First-principles data

We ran ωB97M-V//ωB97X-D3(BJ) on the electron-impact fragmentation of LaBr$_3$ gas into the cation LaBr$_2$⁺ and the atomic anion Br⁻ (remark: not checked against measurements) and found that its thermochemical threshold at 0 K is 7.35 eV.
When AlCl3 on AlN(0001) where there are three F to every four outermost Al atoms (non-dissociative adsorption, θ = 1.00 nm⁻²) is calculated with r2SCAN+rVV10 (remark: not checked against measurements; partly dissociated, with a bond stretched by over 18%; the slab has an unscreened polarization field; at best metastable, as a reacted form is lower in r2SCAN+rVV10; a bond of the surface opens), the adsorption energy using one-half the total energy of free Al$_2$Cl$_6$ as the zero is -3.07 eV.
We ran HSE06 ΔSCF on r2SCAN+rVV10 geometries on an O atom (in C4H11OSi; bonded to C and Si; accepting an H bond from O) of the adsorbed product of the step O-H* + SiMe3(OEt) → O-SiMe2(OEt)* + CH4 on amorphous SiO$_2$ surface at a coverage of 4.1 OH per nm² (at a coverage of 0.69/nm²) (remark: not checked against measurements; one small patch, and a learned potential made the glass; the surface is metastable, as it has a lower form; the product may have lower forms) and found that its core-level O 1s binding-energy shift (relative to O bonded to C and Si in gaseous SiMe3(OEt)) is 0.63 eV.
We ran r2SCAN+rVV10 on a free-standing (100) film of 6 cation layers cut from β (C2/m) Ga2O3 (indexed on a 12.2 × 3.0 × 5.8 Å cell, 2×1 cell, with 2 NH3 taken up on each face per 35 Å² cell) (remark: not checked against measurements) and found that its effective co-ordination number of cation layer 1, counting inwards from each face and averaging the two is 4.7, its effective co-ordination number of cation layer 2, counting inwards from each face and averaging the two is 4.9 and its effective co-ordination number of cation layer 3, counting inwards from each face and averaging the two is 4.9.